{"compound": "2H-WSe2", "system": "N_Se–N_Se complex, 2H polytype, at the measured lattice, charge 0, atom: Se with 3 W at 2.54 to 2.58 Å and 2 N at 3.21 to 3.22 Å, 3.2 Å from the defect", "method": "PBEsol ΔSCF on r2SCAN geometries", "remark": "such values missed their lab check, which had only other elements", "Se 3d XPS chemical shift relative to the defect-free host [eV]": -0.23}